First-principles data

monoclinic Ag4OF in P2/m, #10
functional: DFT (r2SCAN)
magnetic moment per atom: 0.03 Bohr magnetons per atom

tetragonal Hf3Mo2Au intermetallic in P4/mmm, #123
functional: DFT (r2SCAN)
hyperbolic window width: 0.00 eV
mean imaginary dielectric constant ε₂ due to interband transitions at wavelengths of 800 to 2500 nm: 48